With r2SCAN+rVV10 with HSE06 band edges, we obtain for a Si interstitial (Si$_{\mathrm{i}}$) in monoclinic As$_{2}$Se$_{3}$ (space group C2/m) (remark: a lower state may be missing; unreliable, as a larger cell changes the relaxation energy greatly; this method missed its lab check on levels) an E$_{rel}$ (e⁻ capture at q = +4) of 0.04 eV. Calculations on gaseous IrCp(C2H4)(CO)⁺ (doublet, cation of: carbonyl(cyclopentadienyl)(ethylene)iridium) with ωB97X-D3(BJ) yield a net atomic charge of iridium in the Hirshfeld scheme of 0.27 e, a Hirshfeld fragment charge of Cp of 0.42 e, a stockholder (Hirshfeld) charge on the coordinated ethene of 0.18 e, a Hirshfeld charge of the carbonyl ligand of 0.13 e, a Hirshfeld spin on Ir of 0.54 and a Cp spin population (Hirshfeld) of 0.25.